DFT results

orthorhombic AgInTeS in I2_12_12_1, #24; an optimally tuned hybrid (PBE-based, with a spin-orbit correction); calculated E_g^dir − E_g (optimally tuned hybrid) 0.00 eV
beta-AgVO3 in Cm, #8; an optimally tuned hybrid (PBE-based, with a spin-orbit correction); calculated E_g^dir − E_g (optimally tuned hybrid) 0.07 eV
orthorhombic ZnGeN2 in Pna2_1, #33; an optimally tuned hybrid (PBE-based, with a spin-orbit correction); calculated E_g^dir − E_g (optimally tuned hybrid) 0.00 eV
tetragonal PbBi2Nb2O9; an optimally tuned hybrid (PBE-based, with a spin-orbit correction); calculated E_g^dir − E_g (optimally tuned hybrid) 1.15 eV
rhombohedral YInSe2 in R-3m, #166; an optimally tuned hybrid (PBE-based, with a spin-orbit correction); calculated E_g^dir − E_g (optimally tuned hybrid) 0.88 eV
brownmillerite Sr2In2O5 in Ima2, #46; an optimally tuned hybrid (PBE-based, with a spin-orbit correction); calculated E_g^dir − E_g (optimally tuned hybrid) 0.00 eV
cubic Bi4Si3O12 in I-43d, #220; an optimally tuned hybrid (PBE-based, with a spin-orbit correction); calculated E_g^dir − E_g (optimally tuned hybrid) 0.07 eV
Y2O2(O2) in C2/m; an optimally tuned hybrid (PBE-based, with a spin-orbit correction); calculated E_g^dir − E_g (optimally tuned hybrid) 0.15 eV
monoclinic BiCdO2Cl in P2_1/m, #11; an optimally tuned hybrid (PBE-based, with a spin-orbit correction); calculated E_g^dir − E_g (optimally tuned hybrid) 0.14 eV
orthorhombic Sr7HfN6 in Pbcn, #60; an optimally tuned hybrid (PBE-based, with a spin-orbit correction); calculated E_g^dir − E_g (optimally tuned hybrid) 0.00 eV
monoclinic SrP2O6 in P2_1/c, #14; an optimally tuned hybrid (PBE-based, with a spin-orbit correction); calculated E_g^dir − E_g (optimally tuned hybrid) 0.00 eV
rhombohedral Sr4HfO6 in R-3c, #167; an optimally tuned hybrid (PBE-based, with a spin-orbit correction); calculated E_g^dir − E_g (optimally tuned hybrid) 0.00 eV